r2SCAN molecular dynamics predicts that the recoil ejection of MgF4 from the surface of clean MgO(100) after replacing O with 2 F at 11.4 nm⁻² (MgF4 kicked as a unit along the outward surface normal, shared ligands included, bound by 1 Mg-F and 7 F-Mg bonds, Mg 0.45 Å below the topmost atom, 1.41 nm² supercell, T = 0 K, one 23.88 eV recoil trajectory) (remark: the fragment may still share charge with the slab where its flight was stopped) has a F_restoring on MgF4 at t = 7.95 fs of 6.46 eV/Å, a F_restoring on MgF4 at t = 15.8 fs of 6.73 eV/Å, a F_restoring on MgF4 at t = 24.54 fs of 5.76 eV/Å, a F_restoring on MgF4 at t = 34.27 fs of 4.83 eV/Å, a F_restoring on MgF4 at t = 44.66 fs of 4.11 eV/Å and a F_restoring on MgF4 at t = 57.92 fs of 3.34 eV/Å.